{"formula": "Y₂Pd₃Zn", "sg": "No. 194", "xc": "DFT-r2SCAN", "Zn quadrupolar coupling constant C_Q (absolute value) [MHz]": 11.5, "highest ν_NQR(Zn) [MHz]": 3.46}